| formula | symmetry | method | energy of mixing from ZnTe and ZnSe in the P6422 structure [meV/atom] |
|---|---|---|---|
| Zn3TeSe2 | No. 24 | PBEsol+D3 | 19.40 |